PET-OMat, Reuss's bound at 300 K (on a structure that the potential relaxed and DFT didn't) gives L12 MgAl₃ a Reuss bulk modulus at 300 K by a learned potential of 49 GPa.